At the rev-vdW-DF2//r2SCAN+rVV10 level, the reaction O(surface) + F2(g) → 2 F(surface) + 1/2 O2(g) on clean SrO-terminated tetragonal SrTiO3(001) surface after substitution of 5.0 O nm⁻² by 2 F each (surface area of 1.21 nm² per cell) (remark: not checked against measurements; a rebuilt layer, which a real surface needn't reach) shows an integral reaction energy at this coverage, averaged from zero coverage of -5.51 eV.